Calculated properties

compound  symmetry  system  theory  result
2H delafossite copper aluminum oxide  -  O 1s core electrons, reference: IrO2, in space group 136  r2SCAN  binding energy from the valence band top 530.63 eV; binding energy shift 0.63 eV; initial state part of the shift -1.40 eV; screening part of the shift 2.02 eV
orthorhombic LaInO3  Pnma  La 3d5/2 core level  HSE06  binding energy from the valence band top 827.29 eV